hexagonal tungsten (#191) was studied in GGA-PBEsol, where its in-plane ρ0 × λ (⊥ c) equals 7.202 10⁻¹⁶ Ω m² and its out-of-plane (c-axis) ρλ product equals 3.626 10⁻¹⁶ Ω m². hexagonal TiMoN2 (#187) was studied in GGA-PBEsol, where its in-plane ρ0 × λ (⊥ c) equals 19.94 10⁻¹⁶ Ω m², its out-of-plane (c-axis) ρλ product equals 59.23 10⁻¹⁶ Ω m², its νH equals 0.220, its isotropic aggregate VP equals 9.278 km s⁻¹, its shear sound speed (polycrystalline) equals 5.559 km s⁻¹ and its elastic Debye temperature θD equals 860.3 K. Within r²SCAN, alpha-lanthanum dicarbide (-1.2% biaxial strain parallel to (001)) is found to have an in-plane ρ0 × λ (⊥ c) of 14.43 10⁻¹⁶ Ω m², an out-of-plane (c-axis) ρλ product of 9.927 10⁻¹⁶ Ω m², a strain energy Es of 3.518 meV per atom and a mean biaxial stress (tension positive) of -2.794 GPa. Within r²SCAN, CsCl-type ruthenium aluminide (-2.25% equibiaxial strain in (111), other strain components zero) is found to have an in-plane ρ0 × λ (⊥ c) of 5.299 10⁻¹⁶ Ω m², an out-of-plane (c-axis) ρλ product of 5.540 10⁻¹⁶ Ω m², a strain energy Es of 23.82 meV per atom and a mean biaxial stress (tension positive) of -13.51 GPa.